Relaxed structures from a DFT study of these cases:
- an O vacancy with added 2 F near the interface of amorphous HfO2 on amorphous SiO2
- an O vacancy near the interface of amorphous HfO2 on amorphous SiO2

They can include metastable forms and reference structures, such as a clean host or a free molecule. Learned potentials proposed many of the starting structures, and made any amorphous part.

A periodic cell (F2Hf40O149Si35), relaxed in r2SCAN:
226
Lattice="11 0 0 0 11 0 0 0 24.3671" pbc="T T T"
O 7.02 3.639 0.089
Hf 8.022 7.344 0.117
Si 8.012 2.335 0.167
Hf 3.24 10.704 0.26
O 0.749 8.599 0.461
O 1.155 3.265 0.562
O 7.052 1.192 0.887
Hf 4.315 7.572 0.933
O 9.329 2.787 1.04
Hf 10.585 4.661 1.145
Hf 10.767 10.195 1.243
O 1.514 0.213 1.312
O 8.708 5.734 1.303
O 6.238 8.018 1.253
O 9.036 8.65 1.441
Hf 7.322 10.069 1.517
O 3.927 0.824 1.863
O 3.395 9.238 1.898
O 9.115 0.156 1.973
Hf 2.212 2.105 2.051
O 4.17 3.283 2.361
O 0.562 5.939 2.357
O 3.372 6.685 2.483
Hf 5.664 1.889 2.563
O 7.392 2.922 2.875
O 5.835 10.767 2.865
O 0.275 1.7 3.017
Hf 7.778 4.908 2.98
O 0.217 9.066 2.989
Hf 9.303 1.921 3.095
O 9.78 4.17 3.197
Hf 1.656 7.615 3.317
O 1.791 3.68 3.372
O 5.832 5.439 3.399
O 7.664 9.267 3.38
Hf 3.813 4.915 3.534
Hf 9.376 8.261 3.537
Hf 3.685 10.452 3.527
O 2.583 1.064 3.927
O 8.201 6.648 3.994
O 8.289 0.635 4.386
Hf 0.33 5.018 4.384
O 5.481 1.676 4.535
O 2.741 8.81 4.53
O 2.179 6.007 4.648
O 10.895 7.082 4.598
Hf 6.672 10.252 4.831
Hf 1.143 2.051 4.988
O 10.008 2.453 5.189
O 7.509 4.447 5.173
O 4.68 10.29 5.231
O 3.941 3.931 5.279
Hf 6.535 6.354 5.337
O 6.153 8.313 5.34
O 9.332 8.959 5.476
O 4.537 6.367 5.648
O 0.342 0.228 5.663
O 1.3 3.909 5.835
Hf 9.287 0.356 6.122
O 10.099 5.26 6.105
Hf 4.561 2.22 6.215
Hf 4.191 8.461 6.229
Hf 8.811 3.681 6.415
Hf 9.899 7.288 6.528
O 2.517 1.647 6.551
Hf 2.841 5.241 6.597
O 7.373 10.657 6.68
O 7.872 6.655 6.929
O 8.498 1.841 7.179
O 0.616 8.079 7.239
Hf 1.008 10.083 7.157
O 2.95 9.86 7.257
O 6.091 2.943 7.353
O 4.925 0.703 7.573
O 3.234 7.073 7.583
O 9.972 10.319 7.767
O 3.518 3.712 7.873
O 1.306 5.541 8.004
O 5.157 8.798 7.955
Hf 6.868 0.983 8.218
O 0.218 2.984 8.265
Hf 2.002 2.199 8.405
O 8.807 4.278 8.367
O 5.626 5.78 8.409
O 1.15 0.348 8.72
Hf 7.669 6.068 8.916
O 9.707 6.669 8.914
Hf 1.774 7.357 9.031
Hf 4.086 10.514 9.033
Hf 5.272 3.87 9.121
Hf 10.755 4.72 9.073
Hf 4.817 7.472 9.418
O 8.541 0.999 9.596
O 3.45 1.514 9.646
O 3.159 8.786 9.62
O 6.134 10.501 9.567
Hf 10.232 10.701 9.746
O 6.232 2.212 9.841
O 6.886 7.631 9.842
O 0.459 8.845 9.772
O 7.02 4.575 10.16
O 3.291 6.314 10.221
Hf 8.13 2.858 10.46
F 1.534 3.468 10.536
O 0.756 6.059 10.47
O 4.074 3.88 10.735
O 9.071 9.255 10.662
O 9.951 3.769 10.766
Hf 10.335 7.563 10.894
Hf 7.071 9.417 10.972
O 10.77 0.951 11.127
O 5.069 8.522 11.32
O 3.984 10.851 11.341
Hf 3.937 1.983 11.651
Hf 2.627 5.145 11.731
O 8.806 6.59 11.791
Hf 0.131 2.618 11.998
O 7.309 10.911 12.194
O 8.066 2.398 12.347
Si 4.172 9.536 12.251
O 2.056 1.615 12.429
O 0.369 7.63 12.563
O 5.529 1.803 12.782
F 3.364 3.604 12.933
O 7.189 8.234 12.941
Si 7.048 1.283 12.99
O 0.866 4.371 13.026
O 2.828 9.006 12.976
O 3.383 6.223 13.196
Si 8.281 7.027 13.238
O 5.187 9.871 13.501
O 0.089 2.038 13.912
Si 1.519 1.292 13.959
O 7.584 5.843 14.075
Si 0.006 7.45 14.12
O 1.252 10.739 14.12
O 9.401 7.731 14.182
Si 6.179 8.786 14.151
O 9.504 4.152 14.421
Si 2.085 9.401 14.373
Si 0.115 4.476 14.511
Si 4.29 6.243 14.529
O 5.359 7.473 14.547
O 7.419 1.042 14.554
O 5.011 4.797 14.683
O 0.285 6.042 14.812
O 2.65 1.777 14.981
O 0.97 8.415 14.957
Si 8.25 4.851 15.179
O 7.15 9.475 15.235
O 3.195 9.583 15.522
Si 7.706 10.953 15.694
O 7.122 3.848 15.778
O 0.62 3.812 15.896
Si 5.508 3.936 15.964
O 3.516 6.465 15.952
O 4.886 2.447 16.084
O 9.264 10.973 16.164
Si 3.394 1.93 16.407
O 8.807 5.736 16.416
O 0.404 1.351 16.909
O 6.897 0.295 17.05
Si 3.424 9.966 17.063
O 3.319 0.555 17.233
Si 0.929 2.891 17.172
O 2.535 2.947 17.327
O 4.944 4.693 17.3
Si 10.057 0.599 17.434
Si 4.303 6.189 17.351
O 5.616 7.115 17.527
O 4.929 9.619 17.455
Si 8.967 5.732 18.014
O 2.483 9.114 18.054
Si 6.225 10.286 18.099
O 9.207 1.725 18.252
O 10.351 6.442 18.444
O 3.284 6.561 18.546
O 7.13 9.006 18.517
O 10.362 10.457 18.543
O 0.244 3.358 18.568
O 8.793 4.24 18.58
O 7.843 6.546 18.782
Si 6.585 7.497 18.754
Si 9.725 3.037 19.055
Si 2.657 7.938 19.158
O 5.931 0.129 19.437
Si 10.705 7.17 19.844
O 1.231 7.615 19.755
Si 9.875 10.122 20.058
O 5.874 7.247 20.181
O 9.853 8.514 20.186
O 3.599 8.463 20.385
O 8.407 10.708 20.392
Si 6.977 0.418 20.625
O 9.611 2.859 20.669
O 7.155 2.01 20.757
O 10.474 6.109 21.059
O 10.903 10.833 21.108
Si 4.684 7.578 21.21
Si 8.284 2.799 21.6
O 3.914 6.255 21.744
O 7.722 4.263 21.986
O 6.3 10.877 21.977
O 5.385 8.424 22.418
O 1.025 7.483 22.519
Si 0.399 0.274 22.577
O 0.943 1.823 22.586
Si 10.655 6.552 22.613
O 5.152 4.178 22.717
O 2.555 4.074 22.783
Si 3.833 5.108 22.906
O 1.712 10.242 22.929
O 8.508 2.006 23.014
O 9.4 7.415 23.107
Si 6.103 9.728 23.06
Si 6.647 4.586 23.165
Si 1.905 2.771 23.514
Si 1.589 8.621 23.476
O 6.743 6.119 23.581
O 10.82 5.341 23.679
O 7.492 9.364 23.828
O 10.391 10.93 23.763
O 3.162 8.57 23.864
O 3.009 1.758 24.147
O 3.887 5.883 24.32
O 5.198 10.303 24.281

A periodic cell (F2Hf40O149Si35), relaxed in r2SCAN:
226
Lattice="11 0 0 0 11 0 0 0 24.3671" pbc="T T T"
O 7.072 3.655 0.108
Hf 7.978 7.38 0.101
Si 8.031 2.331 0.188
Hf 3.23 10.761 0.33
O 0.792 8.61 0.517
O 1.118 3.301 0.577
O 7.08 1.195 0.925
Hf 4.278 7.584 0.957
O 9.334 2.782 1.083
Hf 10.558 4.688 1.131
O 6.196 8.053 1.22
O 8.659 5.781 1.333
Hf 10.768 10.211 1.254
O 1.465 0.281 1.395
O 8.997 8.689 1.421
Hf 7.297 10.106 1.526
O 3.398 9.3 1.915
O 9.144 0.163 2.038
O 3.891 0.877 1.95
Hf 2.207 2.213 2.137
O 0.478 6.017 2.313
O 4.221 3.306 2.443
O 3.327 6.726 2.507
Hf 5.65 1.911 2.736
O 5.788 10.78 2.916
O 7.394 2.937 2.957
Hf 7.775 4.941 3.009
O 0.155 9.101 3.011
Hf 9.27 1.92 3.142
O 0.294 1.871 3.158
O 1.886 3.954 3.176
O 9.754 4.179 3.214
Hf 1.582 7.643 3.305
O 7.562 9.215 3.349
O 5.85 5.441 3.454
Hf 9.302 8.269 3.5
Hf 3.766 4.963 3.576
Hf 3.62 10.502 3.569
O 2.541 1.144 4.055
O 8.181 6.629 4.09
Hf 0.317 5.02 4.319
O 8.177 0.599 4.384
O 10.819 7.091 4.541
O 2.682 8.832 4.52
O 5.357 1.684 4.671
O 2.091 6.07 4.679
Hf 6.604 10.177 4.856
Hf 1.033 1.914 5.181
O 9.899 2.336 5.252
O 3.853 3.901 5.309
O 7.485 4.41 5.306
O 4.611 10.241 5.259
Hf 6.461 6.266 5.409
O 6.072 8.241 5.37
O 9.213 8.992 5.423
O 4.424 6.339 5.531
O 1.246 3.853 5.704
O 0.206 0.14 5.786
O 10.078 5.247 6.071
Hf 9.123 0.336 6.159
Hf 4.096 8.407 6.162
Hf 4.363 2.213 6.374
Hf 9.832 7.28 6.402
Hf 8.859 3.65 6.469
Hf 2.757 5.202 6.566
O 7.234 10.653 6.716
O 2.347 1.606 6.803
O 7.898 6.71 6.912
O 0.492 8.125 7.145
O 8.276 1.857 7.163
O 2.722 9.719 7.43
Hf 0.769 10.132 7.406
O 4.846 0.577 7.546
O 3.243 7.012 7.542
O 5.849 2.918 7.574
O 1.176 5.651 7.839
O 3.385 3.721 7.924
O 5.066 8.799 7.907
O 9.733 10.352 7.852
O 0.064 3.061 8.052
Hf 6.703 1.018 8.245
O 5.704 5.763 8.15
O 8.695 4.224 8.471
Hf 1.806 2.226 8.732
Hf 7.67 6.079 8.839
Hf 1.683 7.47 8.784
O 0.815 0.469 8.921
O 9.717 6.618 8.937
Hf 10.771 4.746 9.045
Hf 4.014 10.364 8.994
Hf 5.037 4.045 9.245
Hf 4.838 7.377 9.328
O 8.454 1.213 9.611
O 3.426 1.306 9.58
O 0.415 8.974 9.575
O 6.087 10.496 9.62
O 6.89 7.636 9.737
O 3.166 8.538 9.718
F 1.659 4.072 9.836
Hf 10.012 10.853 9.877
O 6.046 2.294 10.012
O 3.744 5.831 10.021
O 6.832 4.719 10.2
Hf 8.029 3.077 10.355
O 0.957 6.307 10.392
O 8.992 9.204 10.551
O 9.927 3.802 10.741
F 1.042 2.162 10.833
Hf 10.381 7.665 10.802
O 3.929 3.631 11.03
Hf 7.015 9.328 10.978
O 5.113 8.305 11.314
O 3.978 10.603 11.331
Hf 4.348 1.675 11.488
Hf 2.596 5.074 11.551
O 10.314 0.609 11.651
O 8.965 6.556 11.762
O 7.477 10.854 12.117
Hf 10.54 2.436 12.219
O 8.326 2.385 12.293
Si 4.214 9.3 12.252
O 0.332 7.893 12.494
O 2.869 1.86 12.719
O 5.82 1.761 12.818
O 1.02 4.258 12.833
Si 7.317 1.211 12.945
O 7.28 8.109 12.926
O 3.513 5.928 13.082
O 2.963 8.712 13.079
Si 8.408 6.933 13.21
O 5.304 9.721 13.425
O 1.62 10.799 13.773
Si 1.938 1.367 13.917
O 0.481 2.056 13.919
O 7.761 5.693 14.021
Si 0.07 7.524 14.037
Si 6.277 8.654 14.143
O 9.727 4.016 14.223
O 9.46 7.644 14.223
Si 2.17 9.416 14.331
Si 0.354 4.454 14.353
Si 4.381 6.062 14.439
O 7.765 0.939 14.482
O 0.48 6.052 14.515
O 5.45 7.318 14.509
O 5.093 4.607 14.637
O 0.955 8.539 14.916
Si 8.457 4.669 15.077
O 2.77 1.711 15.233
O 7.261 9.399 15.193
O 3.192 9.69 15.535
O 7.27 3.737 15.701
Si 7.92 10.845 15.653
O 0.83 3.915 15.81
O 3.534 6.309 15.816
Si 5.655 3.866 15.975
O 9.469 10.887 16.16
O 5.003 2.419 16.324
O 9.164 5.416 16.323
Si 3.484 1.927 16.64
O 0.467 1.463 16.891
O 7.142 0.25 17.004
Si 1.003 2.998 17.134
Si 3.491 10.001 17.079
O 5.162 4.793 17.233
O 5.059 9.796 17.238
Si 4.242 6.14 17.275
Si 10.163 0.652 17.424
O 3.308 0.556 17.474
O 2.596 3.018 17.452
O 5.292 7.317 17.613
Si 8.972 5.689 17.905
O 2.639 8.998 17.999
Si 6.323 10.332 18.034
O 9.256 1.785 18.186
O 7.648 6.516 18.157
O 3.109 6.347 18.417
O 0.205 3.512 18.461
O 10.233 6.525 18.455
O 7.081 8.994 18.553
O 10.491 10.558 18.575
O 8.74 4.305 18.695
Si 6.505 7.484 18.66
Si 9.733 3.091 19.03
Si 2.69 7.791 19.077
O 6.008 0.226 19.332
O 1.241 7.618 19.7
Si 10.701 7.218 19.834
Si 9.937 10.189 20.057
O 6.037 7.092 20.167
O 3.722 8.267 20.244
O 9.884 8.581 20.171
O 8.459 10.774 20.326
Si 7.017 0.458 20.568
O 9.654 2.852 20.647
O 7.189 2.043 20.762
O 10.466 6.171 21.058
O 10.94 10.864 21.143
Si 4.804 7.475 21.159
Si 8.334 2.809 21.604
O 4.008 6.194 21.746
O 6.323 10.86 21.883
O 7.766 4.27 21.996
O 5.418 8.428 22.332
O 1.004 7.541 22.535
Si 0.411 0.301 22.617
O 0.955 1.845 22.624
Si 10.633 6.608 22.617
O 2.574 4.083 22.815
O 5.185 4.129 22.765
Si 3.879 5.082 22.936
O 8.541 2.018 23.027
Si 6.077 9.756 23.003
O 1.722 10.275 22.994
O 9.379 7.471 23.109
Si 6.683 4.573 23.175
Si 1.606 8.644 23.512
Si 1.902 2.799 23.56
O 6.752 6.119 23.553
O 10.781 5.382 23.671
O 7.441 9.406 23.829
O 10.38 10.939 23.777
O 3.178 8.572 23.876
O 2.998 1.806 24.227
O 5.137 10.384 24.17
O 3.918 5.883 24.336

A periodic cell (F2Hf40O149Si35), relaxed in r2SCAN:
226
Lattice="11 0 0 0 11 0 0 0 24.3671" pbc="T T T"
O 7.038 3.647 0.097
Hf 8.009 7.36 0.138
Si 8.021 2.338 0.176
Hf 3.264 10.715 0.262
O 0.799 8.598 0.515
O 1.155 3.278 0.567
O 7.066 1.196 0.897
Hf 4.314 7.557 0.94
O 9.332 2.786 1.063
Hf 10.568 4.648 1.135
O 1.524 0.218 1.329
O 8.694 5.738 1.319
O 6.228 8.036 1.258
Hf 10.781 10.202 1.271
O 9.026 8.654 1.459
Hf 7.317 10.087 1.532
O 3.936 0.841 1.871
O 3.441 9.258 1.864
O 9.118 0.147 1.993
Hf 2.216 2.119 2.065
O 0.542 5.925 2.341
O 4.161 3.292 2.412
O 3.345 6.69 2.485
Hf 5.651 1.905 2.643
O 7.386 2.925 2.901
O 5.83 10.792 2.894
O 0.257 1.693 3.029
Hf 7.777 4.915 2.992
O 0.186 9.067 3.012
Hf 9.283 1.908 3.111
O 9.763 4.16 3.21
Hf 1.597 7.589 3.294
O 1.77 3.684 3.371
O 5.832 5.423 3.409
O 7.631 9.262 3.392
Hf 3.663 10.452 3.506
Hf 3.807 4.947 3.571
Hf 9.338 8.262 3.55
O 2.559 1.057 3.925
O 8.177 6.634 4.03
O 8.247 0.619 4.395
Hf 0.31 4.991 4.377
O 2.71 8.799 4.473
O 5.45 1.707 4.61
O 2.129 6.004 4.647
O 10.852 7.058 4.578
Hf 6.638 10.226 4.864
Hf 1.119 2.012 4.997
O 9.974 2.412 5.197
O 7.485 4.417 5.228
O 4.646 10.256 5.203
O 3.91 3.927 5.308
O 6.114 8.273 5.315
Hf 6.496 6.314 5.371
O 4.466 6.352 5.532
O 9.325 8.975 5.483
O 0.305 0.208 5.697
O 1.272 3.88 5.824
Hf 9.235 0.351 6.132
O 10.096 5.233 6.124
Hf 4.123 8.421 6.131
Hf 4.537 2.262 6.311
Hf 8.821 3.652 6.43
Hf 9.878 7.263 6.513
O 2.502 1.639 6.564
Hf 2.788 5.219 6.585
O 7.327 10.667 6.717
O 7.891 6.697 6.882
O 8.41 1.837 7.178
O 0.599 8.032 7.24
O 2.88 9.844 7.21
Hf 0.924 10.041 7.193
O 4.938 0.637 7.505
O 3.168 7.068 7.491
O 5.996 2.949 7.572
O 5.147 8.783 7.838
O 9.886 10.326 7.797
O 3.449 3.685 7.905
O 1.276 5.503 7.995
O 0.105 2.943 8.145
O 5.705 5.77 8.156
Hf 6.8 1.02 8.254
Hf 1.912 2.178 8.393
O 8.727 4.246 8.396
O 1.052 0.347 8.71
Hf 7.65 6.04 8.825
O 9.681 6.641 8.827
Hf 4.053 10.424 8.904
Hf 10.702 4.666 9.035
Hf 1.748 7.324 9.011
Hf 5.061 4.057 9.269
Hf 4.855 7.421 9.282
O 3.397 1.369 9.53
O 3.211 8.668 9.508
O 6.092 10.481 9.574
O 8.469 1.113 9.661
O 0.432 8.846 9.686
O 3.685 5.802 9.817
O 6.896 7.618 9.758
Hf 10.166 10.749 9.753
O 5.973 2.233 10.056
O 6.882 4.637 10.168
F 1.477 3.499 10.321
O 0.644 5.986 10.396
Hf 7.999 2.929 10.539
O 9.014 9.26 10.598
O 9.9 3.694 10.774
Hf 10.272 7.571 10.801
Hf 7.014 9.363 10.971
O 10.903 0.928 11.126
O 3.975 3.755 11.085
F 2.402 7.237 11.245
O 5.062 8.375 11.271
O 3.919 10.669 11.308
Hf 4.2 1.756 11.427
Hf 2.602 5.286 11.584
O 8.814 6.545 11.773
Hf 0.241 2.629 11.933
Si 4.151 9.358 12.223
O 7.332 10.866 12.184
O 2.337 1.93 12.367
O 7.954 2.409 12.404
O 0.185 7.86 12.486
O 5.49 1.634 12.901
O 7.192 8.15 12.941
Si 7.042 1.203 13.034
O 1.051 4.398 12.957
O 2.867 8.822 13.04
O 3.554 5.906 13.171
Si 8.291 6.949 13.23
O 5.198 9.727 13.45
O 0.303 2.013 13.821
Si 1.835 1.502 13.883
O 7.635 5.737 14.071
Si 10.965 7.61 14.052
O 1.874 10.94 14.091
O 9.354 7.659 14.236
Si 6.186 8.681 14.165
O 9.682 4.204 14.284
Si 0.278 4.616 14.43
Si 2.187 9.412 14.383
Si 4.391 6.052 14.525
O 7.474 0.957 14.575
O 0.472 6.2 14.63
O 5.41 7.334 14.569
O 5.128 4.618 14.729
O 0.805 8.728 14.842
O 2.831 2.202 14.925
Si 8.398 4.767 15.133
O 7.136 9.413 15.255
O 3.24 9.288 15.59
Si 7.755 10.872 15.718
O 7.284 3.779 15.813
O 0.752 3.961 15.832
O 3.527 6.268 15.895
Si 5.668 3.882 16.068
O 9.322 10.944 16.167
O 4.993 2.424 16.332
Si 3.429 2.01 16.419
O 9.07 5.581 16.359
O 0.373 1.494 16.825
O 3.107 0.531 16.96
Si 3.388 9.952 17.044
O 7.008 0.263 17.089
Si 0.947 3.006 17.121
O 5.144 4.78 17.34
Si 4.265 6.161 17.339
Si 10.078 0.689 17.404
O 2.548 2.973 17.386
O 4.898 9.846 17.494
O 5.373 7.314 17.577
Si 8.987 5.761 17.954
O 2.491 9.11 18.083
O 9.208 1.825 18.2
Si 6.221 10.38 18.166
O 7.733 6.625 18.36
O 0.208 3.498 18.483
O 3.15 6.463 18.476
O 10.307 6.532 18.463
O 10.438 10.595 18.549
O 8.754 4.348 18.689
Si 6.494 7.524 18.718
O 7.006 9.056 18.664
Si 9.72 3.121 19.038
Si 2.659 7.883 19.134
O 5.954 0.3 19.451
O 1.241 7.637 19.797
Si 10.698 7.238 19.859
Si 9.915 10.212 20.041
O 5.951 7.079 20.179
O 9.862 8.601 20.151
O 3.699 8.371 20.292
O 8.449 10.82 20.339
Si 7.023 0.515 20.634
O 9.66 2.894 20.656
O 7.191 2.102 20.8
O 10.435 6.177 21.065
O 10.935 10.862 21.128
Si 4.758 7.519 21.182
Si 8.352 2.86 21.622
O 3.943 6.248 21.765
O 7.796 4.321 22.029
O 6.379 10.908 21.97
O 5.443 8.449 22.334
Si 0.415 0.276 22.606
O 0.953 1.825 22.612
Si 10.635 6.573 22.63
O 1.014 7.489 22.555
O 5.19 4.173 22.708
O 2.578 4.068 22.785
Si 3.864 5.092 22.917
O 8.563 2.043 23.027
Si 6.132 9.745 23.028
O 1.727 10.239 22.959
O 9.395 7.445 23.136
Si 6.675 4.601 23.178
Si 1.917 2.78 23.528
Si 1.61 8.614 23.507
O 6.728 6.135 23.6
O 10.789 5.336 23.669
O 3.192 8.547 23.849
O 7.492 9.374 23.843
O 10.401 10.915 23.782
O 3.019 1.773 24.168
O 5.196 10.332 24.217
O 3.908 5.854 24.336

A periodic cell (F2Hf40O149Si35, charge +1, net moment 1 μB), relaxed in r2SCAN:
226
Lattice="11 0 0 0 11 0 0 0 24.3671" pbc="T T T"
O 7.051 3.631 0.107
Hf 8.038 7.343 0.133
Si 8.033 2.316 0.163
Hf 3.287 10.69 0.247
O 0.81 8.588 0.52
O 1.197 3.251 0.609
O 7.082 1.173 0.885
Hf 4.343 7.54 0.929
O 9.345 2.761 1.061
Hf 10.586 4.609 1.108
O 1.566 0.193 1.333
O 8.729 5.701 1.309
O 6.255 8.014 1.278
Hf 10.803 10.198 1.282
O 9.054 8.626 1.469
Hf 7.319 10.06 1.519
O 3.96 0.82 1.88
O 3.465 9.234 1.862
O 9.116 0.112 2.008
Hf 2.224 2.063 2.094
O 0.571 5.868 2.354
O 4.124 3.284 2.462
O 3.388 6.652 2.487
Hf 5.654 1.895 2.636
O 7.402 2.892 2.909
O 5.885 10.794 2.909
O 0.261 1.608 3.017
Hf 7.826 4.869 2.962
O 0.223 9.058 3.02
Hf 9.298 1.864 3.11
O 9.783 4.115 3.212
Hf 1.643 7.577 3.286
O 5.881 5.388 3.42
O 7.657 9.229 3.393
O 1.706 3.576 3.537
Hf 3.728 10.416 3.499
Hf 3.873 4.957 3.621
Hf 9.381 8.263 3.552
O 2.581 0.995 3.955
O 8.245 6.594 4.019
Hf 0.3 5.01 4.348
O 8.282 0.599 4.433
O 2.8 8.731 4.436
O 5.408 1.712 4.598
O 10.899 7.08 4.58
O 2.16 5.966 4.656
Hf 6.73 10.177 4.893
Hf 1.137 1.964 5.008
O 10.008 2.379 5.228
O 4.747 10.178 5.166
O 7.537 4.373 5.252
Hf 6.585 6.268 5.339
O 3.86 3.909 5.355
O 6.231 8.225 5.376
O 9.319 8.948 5.534
O 0.31 0.151 5.605
O 4.548 6.283 5.56
O 1.243 3.885 5.901
O 10.111 5.258 6.063
Hf 4.224 8.353 6.107
Hf 9.269 0.405 6.181
Hf 4.481 2.213 6.286
Hf 8.895 3.656 6.469
Hf 9.87 7.244 6.52
O 2.472 1.68 6.601
Hf 2.82 5.242 6.656
O 7.432 10.619 6.779
O 7.878 6.601 6.942
O 2.948 9.7 6.974
Hf 1.028 10.045 7.09
O 8.373 1.869 7.203
O 0.549 8.097 7.26
O 4.959 0.57 7.419
O 3.216 7.054 7.538
O 5.924 2.889 7.603
O 0.186 3.132 7.847
O 5.112 8.792 7.881
O 10.167 10.664 7.91
O 3.379 3.784 7.998
O 1.212 5.607 7.964
Hf 6.783 0.957 8.281
O 8.796 4.285 8.417
O 5.572 5.731 8.408
O 1.827 0.098 8.591
Hf 1.893 2.13 8.577
Hf 3.87 10.477 8.762
Hf 7.604 6.024 8.915
O 9.682 6.653 8.904
Hf 1.708 7.397 8.99
Hf 10.731 4.747 9.087
Hf 5.098 3.854 9.252
Hf 4.801 7.482 9.338
O 3.636 1.625 9.494
O 3.121 8.746 9.547
O 6.046 10.509 9.575
O 8.5 1.099 9.683
O 6.875 7.641 9.776
O 0.401 8.966 9.754
Hf 10.219 10.856 9.886
O 0.5 1.482 10.057
O 6.061 2.193 10.122
O 3.272 6.267 10.104
F 1.49 3.734 10.207
O 6.912 4.569 10.189
O 0.718 6.165 10.453
Hf 8.021 2.9 10.594
O 8.979 9.333 10.613
O 9.939 3.68 10.765
Hf 10.223 7.664 10.814
Hf 6.982 9.428 10.963
O 3.96 3.833 11.07
O 5.031 8.44 11.263
O 3.85 10.747 11.321
Hf 4.205 1.766 11.484
Hf 2.524 5.199 11.591
Hf 0.219 2.471 11.827
O 8.784 6.593 11.77
F 10.111 0.676 11.861
Si 4.115 9.416 12.202
O 7.235 10.921 12.191
O 2.294 1.901 12.309
O 7.916 2.455 12.461
O 0.247 7.853 12.458
O 0.917 4.272 12.842
O 7.151 8.195 12.944
O 2.833 8.762 12.941
O 5.463 1.704 12.969
Si 7.015 1.241 13.083
O 3.388 5.984 13.148
Si 8.258 6.999 13.231
O 5.132 9.77 13.451
Si 1.799 1.448 13.847
O 0.283 1.956 13.775
Si 10.969 7.558 14.012
O 1.847 10.873 13.976
O 7.605 5.797 14.082
O 9.574 4.141 14.237
O 9.364 7.703 14.191
Si 6.119 8.705 14.156
Si 0.173 4.511 14.341
Si 2.186 9.356 14.323
O 0.405 6.098 14.506
Si 4.28 6.091 14.491
O 5.32 7.353 14.505
O 7.458 0.954 14.607
O 5.008 4.647 14.664
O 0.85 8.624 14.833
O 2.814 2.143 14.862
Si 8.34 4.766 15.109
O 7.061 9.413 15.265
O 3.252 9.299 15.525
O 0.687 3.888 15.742
Si 7.719 10.855 15.742
O 7.186 3.813 15.758
O 3.433 6.31 15.865
Si 5.574 3.908 16.003
O 9.287 10.888 16.185
O 4.937 2.436 16.279
O 9.073 5.52 16.338
Si 3.384 1.992 16.376
O 0.331 1.454 16.807
O 3.057 0.516 16.919
Si 3.367 9.941 16.998
O 6.988 0.264 17.115
Si 0.887 2.979 17.064
O 2.49 2.965 17.315
O 5.053 4.798 17.278
Si 4.172 6.172 17.309
Si 10.042 0.658 17.409
O 4.87 9.874 17.474
O 5.263 7.337 17.567
Si 8.927 5.744 17.926
O 2.475 9.079 18.024
O 9.171 1.809 18.185
O 7.624 6.582 18.225
Si 6.19 10.373 18.176
O 0.152 3.503 18.416
O 3.062 6.435 18.459
O 10.211 6.554 18.466
O 6.965 9.031 18.645
O 10.411 10.585 18.573
O 8.703 4.344 18.692
Si 6.431 7.506 18.671
Si 9.681 3.115 19.008
Si 2.613 7.874 19.104
O 5.923 0.27 19.478
O 1.184 7.675 19.762
Si 10.651 7.244 19.853
O 5.926 7.055 20.146
Si 9.886 10.206 20.064
O 9.814 8.596 20.189
O 3.664 8.341 20.265
O 8.422 10.817 20.358
O 9.645 2.883 20.628
Si 6.996 0.51 20.651
O 7.168 2.098 20.811
O 10.445 6.164 21.057
Si 4.738 7.503 21.152
O 10.912 10.855 21.152
Si 8.349 2.851 21.609
O 3.939 6.231 21.758
O 7.807 4.314 22.037
O 6.365 10.913 22.002
O 5.433 8.439 22.303
Si 0.416 0.269 22.619
O 0.962 1.816 22.642
Si 10.668 6.542 22.619
O 1.043 7.462 22.558
O 5.201 4.163 22.716
O 2.59 4.051 22.807
Si 3.873 5.081 22.914
O 8.578 2.034 23.016
Si 6.138 9.713 23.021
O 1.729 10.226 22.964
Si 6.686 4.588 23.186
O 9.432 7.407 23.151
Si 1.945 2.758 23.548
Si 1.619 8.599 23.508
O 6.74 6.121 23.622
O 10.827 5.296 23.655
O 7.506 9.332 23.826
O 10.413 10.917 23.81
O 3.203 8.541 23.851
O 3.048 1.744 24.173
O 3.92 5.849 24.331
O 5.23 10.273 24.254
